We ran DFT (PBEsol) on diffusion of the interstitial O along the Σ3 (111)[1-10] symmetric tilt grain boundary in CsCl-type NiAl (remark: not checked against measurements) and found that its Em along [1-10] is 1.01 eV, its Em along [11-2] is 1.01 eV, its lowest activation energy for migration along the boundary minus that in the bulk is 0.85 eV and its migration barrier in the easiest direction minus the bulk's, plus the segregation energy is -0.47 eV.

We ran transition-state theory on r2SCAN+rVV10 on the reaction [C2H5O]* + Ru(EtCp)2 → EtCp* + [C2H5O]Ru(EtCp) (Ru(EtCp)2 = bis(ethylcyclopentadienyl)ruthenium) at a full inhibitor layer of ethanol (bound by EtOH → C2H5O* + ½ H2; 6.7 per nm²), less one molecule per cell, on W(110) (clean surface) (in-plane cell area 1.48 nm², pressure of the gas 10 Pa) (remark: not checked against measurements; an inhibitor lifts off the surface, over an unknown barrier; from a constrained structure, not a true saddle; includes a rearrangement of the surface; the final products' energy is unknown; the reference layer relaxed to a lower form; the top may be a constrained point on the way into the layer; with estimated vibrations) and found that its log10 of the net rate per site in s⁻¹ at 150 °C, ignoring competing reactions is -29.8, its log10 of the net rate per site in s⁻¹ at 250 °C, ignoring competing reactions is -24.5 and its log10 of the net rate per site in s⁻¹ at 350 °C, ignoring competing reactions is -20.8.

We ran transition-state theory on optB88-vdW//r2SCAN+rVV10 on the reaction MoCl5 → MoCl4* + Cl* (with one of the surface's O pulled off it and onto the Mo in the product's settled form) on amorphous Ta₂O₅ surface bearing 4.7 OH groups per nm² (in-plane cell area 1.27 nm², pressure of the gas 10 Pa) (remark: r2SCAN+rVV10 missed its lab check on sticking probabilities; a higher saddle may lie on the way; an upper limit; no saddle was found; one patch of a glass that a learned potential made; other bonds change too; the slab has a lower form) and found that its decadic logarithm of the reaction probability per incident molecule at 250 °C is 0.0.

We ran RPBE//rev-vdW-DF2 on PF₂O* dissociation to PF₂* + O* at the (111) surface of platinum and found that its reaction barrier measured from the adsorbed reactant is 2.23 eV.

When (benzene)(1,3-cyclohexadiene)ruthenium adsorbed on amorphous Al₂O₃ surface bearing 7.2 OH groups per nm² (in-plane cell area 1.11 nm²) is calculated with transition-state theory on optB88-vdW//r2SCAN+rVV10 (remark: not checked against measurements; includes a surface proton's move; one patch of a glass that a learned potential made; the slab has a lower form), the molecular desorption activation energy from the local Arrhenius slope at 250 °C is 0.99 eV, the log10 of the rate coefficient for molecular desorption in s⁻¹ at 150 °C is 5.7, the log10 of the rate coefficient for molecular desorption in s⁻¹ at 250 °C is 8.0, the log10 of the rate coefficient for molecular desorption in s⁻¹ at 350 °C is 9.5 and the log10 of the rate coefficient for molecular desorption in s⁻¹ at 450 °C is 10.6.

When the surface reaction Mo(OH)(ads) + H(ads) → Mo(ads) + H₂O(ads) on Mo(321) is calculated with RPBE//rev-vdW-DF2 (remark: this method puts whole depositions too far uphill), the reaction energy with each species adsorbed separately is 1.35 eV.

We ran optB88-vdW//r2SCAN+rVV10 on the reaction O-H* + RuCp2 → O-Ru(C5H5)* + CpH (RuCp2 = bis(cyclopentadienyl)ruthenium) at a full inhibitor layer of (dimethylamino)trimethylsilane (bound by SiMe3(NMe2) + H* → SiC3H9* + C2H7N; 2.8 per nm²), less one molecule per cell, on amorphous SiO₂ surface bearing 4.1 OH groups per nm² (in-plane cell area 1.45 nm²) (remark: not checked against measurements; one patch of a glass that a learned potential made; the slab has a lower form) and found that its apparent activation energy relative to the separated reactants is 1.26 eV, its activation barrier from the adsorbed state is 2.16 eV, its inhibitor-induced shift in transition-state energy (inhibited minus uninhibited surface, each at its best site) is 1.01 eV, its energy of the adsorbed products relative to the separated reactants is 0.23 eV and its overall energy change of reaction from isolated reactants to isolated products is 1.83 eV.

When an O vacancy with added 2 H near the interface of amorphous HfO2 on amorphous In3GaZn2O8 (0.5 Å into the amorphous In3GaZn2O8 from interface 2) is calculated with HSE06 hybrid DFT (remark: one site in one model; one charge is only metastable; the glass itself may hold the carrier; the passivant doesn't stay bonded at the defect; the defect moves or rebonds away from this site; its depth differs with its charge; this method missed its lab check), the (+4/+2) charge transition level above the VBM of amorphous In₃GaZn₂O₈ is 2.44 eV.

We ran HSE06 on r2SCAN geometries on an O atom (bonded to 1 Ga and 2 Zn; 3.77 Å from the defect) at interstitial H (charge +1; as a hydroxyl; nearest metals Ga at 2.5 Å, Zn at 2.5 Å, Zn at 2.6 Å, Zn at 2.7 Å and In at 2.8 Å) in amorphous oxide with a metal composition of In:Ga:Zn = 1:1:4 (remark: such values missed their lab check; a learned potential made the glass) and found that its ¹⁷O quadrupolar coupling constant C_Q is 4.55 MHz.

When the (0001) intrinsic stacking fault with ...ABABCBCB... stacking in hexagonal cadmium monosulfide (CdS) in P6₃mc (3% compressive strain normal to the plane, including the work done against the constant normal stress) is calculated with PBEsol on r2SCAN geometries, the fault-induced potential step ΔV (electron potential energy), crossing towards the cation face is -0.049 eV.

When AlHI2 adsorbed on Cu(111) is calculated with r2SCAN+rVV10//rev-vdW-DF2 (remark: the same calculation in rev-vdW-DF2 missed its lab check), the E_ads (negative if bound) is -2.75 eV and the ΔEf (vs. Al(s), HI(g), H₂(g)) is -4.20 eV.

When gaseous TiF4(PH3)⁺ (doublet, in loosely held pieces, cation of: tetrafluoro(phosphine)titanium) is calculated with ωB97X-D3(BJ), the minimum Ti-F distance is 1.723 angstrom and the r(Ti-P) is 4.206 angstrom.

We ran ωB97X-D3(BJ) on the transition state of the gas-phase oxidative addition Ir(acac)(CO)2 + NH3 → IrH(acac)(NH2)(CO)2 (singlet path; acac: acetylacetonate) and found that its d(N–H) of the breaking bond is 1.47 angstrom, its Mayer bond order of the scissile nitrogen–hydrogen bond is 0.33, its r(Ir–N) for the bond being formed is 2.05 angstrom, its Mayer bond order (MBO) of the Ir–N bond being formed is 0.68, its r(Ir–H) for the bond being formed is 1.64 angstrom and its Mayer bond order (MBO) of the Ir–H bond being formed is 0.63.

We ran HSE06 on r2SCAN+rVV10 geometries on layered hexagonal phase of AlN with a scandium cation fraction of 8.33%, constrained to stay flat (epitaxially strained to the (0001) plane of the wurtzite phase at +2% biaxial strain, single Al₄₄Sc₄N₄₈ SQS) (remark: this method missed its lab check) and found that its calculated Eg (counting any defect levels) is 3.90 eV.

When a surface Ru atom (bonded to 9 Ru, and to Cl of the adsorbate; level with the adsorbate-free surface's top heavy atom; one of 3 alike) beside reacted AlCl3 (split into AlCl2 (on Ru) and Cl (on Ru)) on bare Ru(0001) (coverage 0.99 per nm²) is calculated with r2SCAN ΔSCF on r2SCAN+rVV10 geometries (remark: its lab check passed, but had no case like this; other products may be lower), the Ru 3d5/2 core-level binding energy relative to EF (calibrated against one experimental peak) is 279.74 eV, the ruthenium 3d5/2 core-electron binding energy shift (ΔCEBE) from the same level in the substrate is -0.26 eV, the initial-state Ru 3d5/2 chemical shift referenced to the substrate signal is -0.20 eV and the relaxation contribution to the Ru 3d5/2 chemical shift with respect to the substrate peak is -0.06 eV.

When substitutional Ag on one Si site 0.5 Å below the Si-terminated (112) surface of tetragonal WSi₂ is calculated with RPBE on rescaled rev-vdW-DF2 geometries (remark: the same calculation in rev-vdW-DF2 missed its lab check on pure metals), the substitutional energy of Ag at the Si site (μ_Ag and μ_Si from the pure solids) is 0.38 eV and the energy of the impurity at this site relative to the same kind of site 4.4 Å deep (negative means more stable here) is -2.62 eV.

When tin substituting for hafnium complexed with an oxygen vacancy defect in monoclinic hafnium(IV) oxide in P2₁/c (O sublattice position coordinated by 3 Hf atoms, mean separation 2.08 Å, total spin magnetization 1 μB (charge state +1), 0 μB (charge state 0)) is calculated with HSE06 + one-dimensional multiphonon theory (remark: one charge is never the lowest (negative U); other routes probably dominate; such values missed their lab check badly, and real capture can be far faster), the direct multiphonon electron capture cross-section at room temperature, charge state +1 is 1.7e-19 cm², the direct multiphonon electron capture cross-section at 150 K, charge state +1 is 1.9e-20 cm², the direct multiphonon electron capture cross-section at 450 K, charge state +1 is 1.4e-18 cm², the direct multiphonon electron capture coefficient at room temperature for the defect in charge state +1 is 1.6e-12 cm³/s and the Eσ for electron capture near 300 K, initial charge state q = +1 is 0.12 eV.

We ran HSE06-D3(BJ)//r2SCAN+rVV10 on the reaction N2(g) → N2* (addition to dangling bonds; one N atom bonds to each site) at two neighbouring atoms of a step's edge (bare C and bare C) on H-covered 4H-SiC(0001) with bilayer steps, apart from the reacting sites (in-plane supercell area 2.62 nm²) (remark: r2SCAN+rVV10 missed its lab check on barriers; a spin crossing wasn't calculated; its electronic state is in doubt) and found that its activation energy from the adsorbed state is 1.09 eV, its TS energy vs. separated reactants is 0.93 eV, its reverse barrier height with respect to an intermediate is 0.75 eV and its overall kinetic barrier (largest cumulative energy climb between any state and a later one) is 1.09 eV.

When an F atom (bonded to Si) of intact adsorbed SiF4 on bare (110) face of RuAl (θ = 1.00 nm⁻²) is calculated with r2SCAN ΔSCF on r2SCAN+rVV10 geometries (remark: its lab check passed, but had no case like this; partly dissociated, with a bond stretched by over 18%; at best metastable, as a reacted form is lower), the F 1s core-level binding energy relative to EF (calibrated against one experimental peak) is 685.55 eV.

When a single W atom adsorbed on the Se side of free-standing 2H Janus WSSe monolayer is calculated with rev-vdW-DF2 (remark: the same atoms are lower as another defect; not checked against measurements), the binding energy of the free neutral atom to the sheet (positive if bound) is 1.23 eV.

When SiCl₃CH₃* on the Ni-terminated δ-Ni₂Si(100) surface (axes b < a < c) is calculated with optB88-vdW//rev-vdW-DF2 (remark: the same calculation in rev-vdW-DF2 missed its lab check), the E_ads (negative if bound) is -1.09 eV and the formation energy referenced to gas-phase CH₄, SiH₄, HCl and H₂ is -3.55 eV.

We ran r2SCAN meta-GGA on an O atom (bonded to 1 Ga and 3 Zn; 3.00 Å from the defect) at an O vacancy (charge 0; the missing O was bonded to 1 In, 1 Ga and 1 Zn; nearest metals Ga at 1.5 Å, Zn at 1.7 Å, In at 2.1 Å, Ga at 2.8 Å and Ga at 3.3 Å) in InGaZnO₄ in a low-density amorphous state at 5.53 g/cm³ (remark: not checked against measurements; a learned potential made the glass; with the core hole its sign may differ) and found that its initial-state oxygen 1s core-electron binding energy minus its mean value in the film without defects is 0.30 eV and its initial-state chemical shift of the O 1s XPS binding energy from the same atom's defect-free value is 0.04 eV.

When HfO₂ (polar orthorhombic Pca2₁) doped with Er on 12.5% of the cation sublattice and charge-balanced by vacancies on 3.12% of O sites (fully relaxed, one Hf₂₈Er₄O₆₂ special quasirandom structure (SQS), single-domain, x_1 along the long axis and x_3 along P, with P referenced to fluorite) is calculated with DFT-LDA (remark: not checked against measurements), the C11 is 364 GPa, the C22 is 397 GPa, the C33 is 399 GPa, the C23 is 142 GPa, the C13 is 132 GPa and the C12 is 161 GPa.

When CCN* → CN* + C* on Si-terminated TaSi₂(10-12) is calculated with harmonic transition-state theory on optB88-vdW//rev-vdW-DF2 (remark: the same calculation in rev-vdW-DF2 missed its lab check on barriers; the surface itself rearranges), the log10 of the rate constant of the forward reaction in s⁻¹ at 200 °C is -0.9, the log10 of the rate constant of the forward reaction in s⁻¹ at 300 °C is 1.5, the log10 of the rate constant of the forward reaction in s⁻¹ at 400 °C is 3.2 and the log10 of the reverse rate constant in s⁻¹ at 300 °C, per site at unit coverages is 6.5.

We ran optB86b-vdW on parallel-aligned 2L InSe under interlayer sliding from AbbA-BccB to AbbA-CaaC stacking (under a normal load of 1 GPa, stacking sequence read from the bottom, uppercase = anion) (remark: not checked against measurements; sensitive to the choice of valence shells) and found that its sliding energy barrier is 32.01 meV per unit cell, its activation energy per unit area for layer sliding is 2.285 meV Å⁻² and its maximum interfacial shear stress between the sliding layers is 494 MPa.

When the gas-phase reaction HfCp(OiPr)3 → HfCpH(OiPr)2 + Me2CO is calculated with r2SCAN-D4//PBE0-D3(BJ) (remark: not checked against measurements; the saddle lies below the separated products), the single-step enthalpy barrier at 298 K is 194.2 kJ/mol.

When an O atom (bonded to 3 In and 2 Zn; to 2 In and 2 Zn without the defect; 3.94 Å from the defect) at interstitial H (charge +1; as a hydroxyl; nearest metals Zn at 2.3 Å, In at 2.5 Å, Zn at 2.7 Å, Zn at 2.7 Å and Zn at 2.8 Å) in amorphous InZnO_x (In/Zn = 1/3) is calculated with LAK on r2SCAN geometries (remark: such values missed their lab check; a learned potential made the glass; includes a lasting rearrangement of the glass), the ¹⁷O quadrupolar coupling constant C_Q is -1.40 MHz.

When the aqueous cleavage of the Ge-Ge bond of GeH(GeH3)(SiH3)-GeH3 (a cluster model of SiGe) by water (3 further explicit waters, in pure water, direct path with no adduct) is calculated with ωB97M-V/SMD//B3LYP-D4 (remark: this method missed its lab check; in ωB97M-V/SMD it lies below a neighboring minimum, so is no barrier from that side), the free-energy change from the separated reactants to the second transition state (Ge–O bond scission accompanied by hydrogen transfer) at 25 °C is 159.0 kJ/mol.

When polar orthorhombic (Pca21) HfO2 with Sr on 3.12% of the cation sites and compensating vacancies on 1.56% of the O sites ((111) film at -2% biaxial strain, one quasi-random Hf31SrO63 cell, uniform polarization reversal through the tetragonal structure) is calculated with r2SCAN+rVV10 (remark: the tetragonal structure is distorted), the mean distance moved by the anions relative to the cations is 0.562 angstrom and the mean effective charge of an anion over its switching displacement is -1.95 e.

We ran r2SCAN+rVV10 on Ga at the Ge site of monolayer GeSe in its puckered, phosphorene-type phase (free-standing) (remark: a lower bound, as the guest's own compounds aren't counted; not checked against measurements) and found that its formation energy of the neutral defect (Ge-rich, Ga from solid Ga) is 0.02 eV and its formation energy of the neutral defect (Se-rich, Ga from solid Ga) is -0.15 eV.

When a C atom (in C4H12HfN2; bonded to 3 H and N; one of 4 alike) of the adsorbed product of the step N-H* + N-Hf(NMe2)3* → (N)2Hf(NMe2)2* + HNMe2 (earlier: Hf(NMe2)4 binds at N-H and loses NMe2 as HNMe2) on β-Si3N4(0001) with 6.0 NH2 and 6.0 NH per nm² (coverage 0.67 per nm²) is calculated with r2SCAN ΔSCF on r2SCAN+rVV10 geometries (remark: its lab check passed, but had no case like this; the product may have lower forms), the C 1s core-electron binding energy (CEBE) from the adsorbate-free substrate's vacuum level on a scale anchored to one measured line is 289.77 eV.

We ran r2SCAN on HSE06 geometries on oxygen substituting for nitrogen in h-boron nitride (at the measured lattice, charge 0, spin 1/2, about Cs symmetry, nucleus: N with 3 B at 1.44 to 1.45 Å, 3.9 Å from the atom with the most spin, mean of 2 alike) (remark: in a test radical the isotropic part was over 25% off the all-electron value) and found that its isotropic ¹⁴N hfcc is 1.82 MHz and its b(¹⁴N) in A∥ = a + 2b is 0.25 MHz.